Ca2CdAs2 in Cmc21, at 300 K
functional: r2SCAN+rVV10
lattice component of thermal conductivity (κ_l): 2.0 W/(m·K)
κ_L (isotopically pure): 2.0 W/(m·K)
lattice thermal conductivity including grain-boundary scattering (100 nm grains): 1.4 W/(m·K)
thermal diffusivity α (lattice only): 1.3 mm²/s
ρc_v: 1.58 MJ/(m³ K)
specific-heat-weighted anharmonic phonon linewidth in percent of frequency: 2.2

Ba3MgSb2O9 in P-3m1, trigonal, at 300 K
functional: r²SCAN
lattice component of thermal conductivity (κ_l): 5.6 W/(m·K)
κ_L (isotopically pure): 5.6 W/(m·K)
lattice thermal conductivity including grain-boundary scattering (100 nm grains): 3.7 W/(m·K)
thermal diffusivity α (lattice only): 2.3 mm²/s
ρc_v: 2.47 MJ/(m³ K)
specific-heat-weighted anharmonic phonon linewidth in percent of frequency: 2.0